First-principles data

According to r2SCAN+rVV10, ordered Ga0.5Al0.5N [#31] has a formation energy of -1.18 eV atom⁻¹.

According to DFT-r2SCAN, ordered Sc0.25Al0.75N [#38] has a formation energy of -1.57 eV atom⁻¹.